Mo4TiSSe9 (P3m1)
functional: r2SCAN+rVV10
remark: without LO-TO splitting
top zone-centre optical mode: 402 cm⁻¹

COTe (R3m, No. 160), uniaxially strained by +2% along [11-20], zero transverse strain
functional: optB88-vdW
remark: doubtful: the differences between the cells may be largely numerical noise or rounding; without LO-TO splitting
top zone-centre optical mode: 1864 cm⁻¹

LaCo2Zn2 (I4/mmm)
functional: MACE-MPA-0 (machine-learned potential)
remark: without LO-TO splitting
top zone-centre optical mode: 243 cm⁻¹

Co4AgTi5 (P4/mmm, No. 123)
functional: PET-OMat-S (machine-learned potential)
remark: without LO-TO splitting
top zone-centre optical mode: 302 cm⁻¹